Computed values

| crystal | symmetry | system | theory | volume [Å³ per atom] |
|---|---|---|---|---|
| scheelite-type rubidium perrhenate | - | +1% (100) biaxial strain | r2SCAN meta-GGA | 18.9 |
| Al3Au8CoTi4 | No. 123 | pressure: 8 GPa | HSE06 hybrid DFT | 15.6 |
| Co2La2NiPt | No. 51 | ordered, space group Pmma, 0% unlike pairs | PET-OMat-S (machine-learned potential) | 20.3 |
| CoPd2PtTe6 | No. 148 | pressure: 2 GPa | HSE12s | 22.3 |